First-principles data

| Formula | Space group | System | Theory | Remark | Result |
|---|---|---|---|---|---|
| TiTaC2 | R-3m | - | r2SCAN meta-GGA | - | average DOS within approximately ±0.2 eV of the Fermi level 0.282 states/eV per atom; mean magnitude of the group velocity on the Fermi surface 7.171 10⁵ m/s |
| CN<sub>2</sub>Ti<sub>3</sub> | Immm | - | GGA-PBEsol | - | average DOS within approximately ±0.2 eV of the Fermi level 0.353 states/eV per atom |
| AlMoW | I4mm | - | LAK | - | average DOS within approximately ±0.2 eV of the Fermi level 0.731 states/eV per atom; mean magnitude of the group velocity on the Fermi surface 3.821 10⁵ m/s |
| NbPtSe<sub>4</sub> | P2/m | on the lattice of VPtSe4 | GGA-PBE | - | average DOS within approximately ±0.2 eV of the Fermi level 0.631 states/eV per atom |
| Al<sub>3</sub>Cu<sub>2</sub> | Immm | +0.8% uniaxial strain along [100] | GGA-PBEsol | - | average DOS within approximately ±0.2 eV of the Fermi level 0.349 states/eV per atom; strain energy 0.283 meV atom⁻¹; uniaxial stress σ (positive in tension) 0.644 GPa |
| Nb4N5 | I4/m | -1.5% biaxial strain in the (100) plane | DFT-LDA | - | average DOS within approximately ±0.2 eV of the Fermi level 0.215 states/eV per atom |
| omega-Ta | - | - | rVV10 | - | average DOS within approximately ±0.2 eV of the Fermi level 1.103 states/eV per atom; mean magnitude of the group velocity on the Fermi surface 4.450 10⁵ m/s |
| C15 HfV<sub>2</sub> | Fd-3m | - | GGA-PBE | - | average DOS within approximately ±0.2 eV of the Fermi level 2.128 states/eV per atom |
| rock-salt ZrS | Fm-3m | - | r2SCAN meta-GGA | - | average DOS within approximately ±0.2 eV of the Fermi level 0.621 states/eV per atom; mean magnitude of the group velocity on the Fermi surface 8.372 10⁵ m/s |
| PtRu<sub>3</sub> | Imm2 | +0.75% biaxial strain in the (001) plane | r2SCAN meta-GGA | - | average DOS within approximately ±0.2 eV of the Fermi level 1.074 states/eV per atom; mean magnitude of the group velocity on the Fermi surface 3.956 10⁵ m/s; strain energy 3.004 meV atom⁻¹; average of the two in-plane principal stresses (tension taken as positive) 4.551 GPa |
| C<sub>2</sub>SiW | P6<sub>3</sub>mc | - | GGA-PBE | - | average DOS within approximately ±0.2 eV of the Fermi level 0.456 states/eV per atom |
| SnPbGe2 | Pmn21 | - | GGA-PBEsol | - | average DOS within approximately ±0.2 eV of the Fermi level 0.121 states/eV per atom |
| AlB<sub>2</sub> | P6/mmm | +1.5% biaxial strain in the (10-10) plane | GGA-PBEsol | - | average DOS within approximately ±0.2 eV of the Fermi level 0.128 states/eV per atom; strain energy 5.356 meV atom⁻¹; average of the two in-plane principal stresses (tension taken as positive) 6.530 GPa |
| AuCuSn | I4/mmm | - | WC+SOC | - | average DOS within approximately ±0.2 eV of the Fermi level 0.326 states/eV per atom |
| Al<sub>5</sub>Cu<sub>2</sub>NiRh<sub>2</sub> | C2/m | - | RPBE | - | average DOS within approximately ±0.2 eV of the Fermi level 0.332 states/eV per atom |
| PTa | P-6m2 | - | GGA-PBEsol | - | average DOS within approximately ±0.2 eV of the Fermi level 0.153 states/eV per atom; mean magnitude of the group velocity on the Fermi surface 3.655 10⁵ m/s; Hill-averaged shear modulus G<sub>H</sub> 133.4 GPa; Young's modulus (Voigt–Reuss–Hill average) 332.0 GPa; c<sub>11</sub> 309.1 GPa; c<sub>12</sub> 125.7 GPa |
| CoGe<sub>2</sub>NiSi<sub>2</sub> | R-3m | +3.38% shear strain between [1-100] and [0001] | PW91 | - | average DOS within approximately ±0.2 eV of the Fermi level 0.255 states/eV per atom; strain energy 2.493 meV atom⁻¹; shear stress τ 1.583 GPa |
| AlCuNiPt | F-43m | - | GGA-PBE | - | average DOS within approximately ±0.2 eV of the Fermi level 0.502 states/eV per atom; mean magnitude of the group velocity on the Fermi surface 6.383 10⁵ m/s |
| Ge | Ia-3 | at 2.5 GPa | GFN1-xTB (tight binding) | - | average DOS within approximately ±0.2 eV of the Fermi level 0.177 states/eV per atom; relative enthalpy ΔH vs. the R-3 polymorph -14.26 meV atom⁻¹ |
| AuInSn | Cm | +2% biaxial strain in the (001) plane | DFT-LDA | - | average DOS within approximately ±0.2 eV of the Fermi level 0.332 states/eV per atom; strain energy 4.974 meV atom⁻¹; average of the two in-plane principal stresses (tension taken as positive) 1.940 GPa |
| AlCo | R-3m | +1% biaxial strain in the (0001) plane | GGA-PBE | doubtful | average DOS within approximately ±0.2 eV of the Fermi level 0.861 states/eV per atom |
| CSiTi<sub>2</sub> | R-3m | +1.6% biaxial strain in the (0001) plane, other dimensions held | GGA-PBEsol | - | average DOS within approximately ±0.2 eV of the Fermi level 0.493 states/eV per atom; mean magnitude of the group velocity on the Fermi surface 3.984 10⁵ m/s; strain energy 6.460 meV atom⁻¹; average of the two in-plane principal stresses (tension taken as positive) 5.884 GPa |
| Hf3Mo3Sn2 | R32 | -2.4% biaxial strain in the (11-20) plane | r2SCAN meta-GGA | - | average DOS within approximately ±0.2 eV of the Fermi level 0.813 states/eV per atom; strain energy 17.07 meV atom⁻¹; average of the two in-plane principal stresses (tension taken as positive) -6.494 GPa |
| TaTe<sub>4</sub>Zr | P2/m | on the lattice of TaPtTe4 | GGA-PBE | - | average DOS within approximately ±0.2 eV of the Fermi level 0.574 states/eV per atom |
| MgAgAs-type ErNiSb | - | - | DFT-LDA | - | average DOS within approximately ±0.2 eV of the Fermi level 3.393 states/eV per atom; mean magnitude of the group velocity on the Fermi surface 0.513 10⁵ m/s; DOS spin polarization near E<sub>F</sub> -92.06 %; largest atomic spin magnetic moment 2.563 μ_B |
| Al<sub>6</sub>HfZr | I4mm | - | RPBE | - | average DOS within approximately ±0.2 eV of the Fermi level 0.279 states/eV per atom |
| HfNbO4 | R-3m | - | GGA-PBEsol | - | average DOS within approximately ±0.2 eV of the Fermi level 0.991 states/eV per atom |
| SbBN2 | P3m1 | - | PBE+SOC | - | average DOS within approximately ±0.2 eV of the Fermi level 0.234 states/eV per atom; mean magnitude of the group velocity on the Fermi surface 4.437 10⁵ m/s |
| Hf<sub>4</sub>Ta | P-3m1 | at 0.5 GPa | GGA-PBEsol | - | average DOS within approximately ±0.2 eV of the Fermi level 1.106 states/eV per atom |
| MnPSe3 | - | sheet | rSCAN | not the ground state | average DOS within approximately ±0.2 eV of the Fermi level 0.124 states/eV per atom; DOS spin polarization near E<sub>F</sub> 20.48 %; largest atomic spin magnetic moment 4.215 μ_B |
| Mo<sub>3</sub>W | P4/mmm | +0.75% biaxial strain in the (001) plane | GGA-PBEsol | - | average DOS within approximately ±0.2 eV of the Fermi level 0.563 states/eV per atom; mean magnitude of the group velocity on the Fermi surface 4.842 10⁵ m/s; strain energy 2.850 meV atom⁻¹; average of the two in-plane principal stresses (tension taken as positive) 4.023 GPa |
| Ba<sub>2</sub>N | R-3m | - | rev-vdW-DF2 | - | average DOS within approximately ±0.2 eV of the Fermi level 0.583 states/eV per atom; mean magnitude of the group velocity on the Fermi surface 2.954 10⁵ m/s |